hybrid DFT (HSE06) gives La3LuN2Se2F2 (Cm) (remark: doubtful: it includes the strain energy of another functional's geometry) a La₂NSeF–Lu₂NSeF mixing energy (C2/m endmembers as reference) of 44.69 meV/atom. HSE12 predicts that LaLu₃N₂Se₂F₂ (Cm, #8) (remark: doubtful: it includes the strain energy of another functional's geometry) has a La₂NSeF–Lu₂NSeF mixing energy (C2/m endmembers as reference) of 45.05 meV/atom. HSE12 predicts that LaLuNSeF (C2/m, #12) (remark: doubtful: it includes the strain energy of another functional's geometry) has a La₂NSeF–Lu₂NSeF mixing energy (C2/m endmembers as reference) of 59.08 meV/atom.